Simulation summary

With ωB97M-V//r2SCAN+rVV10, we obtain for the ligand transfer Cl* + HCOOH → HCOO* + HCl, which hands HCOO to a top Co atom (originally bonded to 5 Cl) on CoCl2(10-14) surface (1.49 nm² surface cell) (remark: not checked against measurements) a pre-reaction adsorption energy, negative for a bound state of -0.89 eV, an energy of the separated products relative to the separated reactants of 0.42 eV, an energy change from the separated reactants to the products as adsorbed, desorption not included of 0.01 eV, an E_des of the gaseous product of 0.41 eV and a reaction energy from the separated reactants to the separated products, in the surface's lowest form found of 0.18 eV.